Calculated properties

formula; symmetry; functional; magnetisation [T]; lead of parallel spins over the best other order [meV per magnetic atom]
Ac2 Mn1 Ni1 O6; I4/m, tetragonal; r²SCAN+U; 0.48; 42.2